Calculations on gaseous GeCl3(NEt2) (name: trichloro(diethylamino)germane) with binary-encounter-Bethe (BEB) theory on G0W0 levels//ωB97X-D3(BJ) (remark: not checked against measurements) yield a Maxwellian-averaged ionization rate coefficient at an electron temperature of 2 eV of 4.8e-16 m³/s, a Maxwellian-averaged ionization rate coefficient at an electron temperature of 3 eV of 4.5e-15 m³/s, a Maxwellian-averaged ionization rate coefficient at an electron temperature of 5 eV of 3.3e-14 m³/s and a Maxwellian-averaged ionization rate coefficient at an electron temperature of 10 eV of 1.8e-13 m³/s.
With binary-encounter-Bethe (BEB) theory on Hartree-Fock orbitals with an ωB97M-V threshold, we obtain for gaseous YEt2(NH2) (name: amidodiethylyttrium) (remark: not checked against measurements) a Maxwellian-averaged ionization rate coefficient at an electron temperature of 2 eV of 9.6e-16 m³/s, a Maxwellian-averaged ionization rate coefficient at an electron temperature of 3 eV of 5.9e-15 m³/s, a Maxwellian-averaged ionization rate coefficient at an electron temperature of 5 eV of 3.1e-14 m³/s and a Maxwellian-averaged ionization rate coefficient at an electron temperature of 10 eV of 1.4e-13 m³/s.